Computed values

With BEEF-vdW, we obtain for Mg₄SnSe₂Te₃ (R3m) (+2% equibiaxial strain in (0001)) an average volume per atom of 26.7 Å³ per atom.
With PBEsol, we obtain for Cs₂Li₃I₅ (C2/m) (under 2 GPa) an average volume per atom of 33.1 Å³ per atom.
With HISS, we obtain for ZrCoNiSi₂ (I-4m2) an average volume per atom of 13.6 Å³ per atom.
Calculations on Mg₂LaAs₂ (P-3m1) with r2SCAN+SOC yield an average volume per atom of 24.1 Å³ per atom.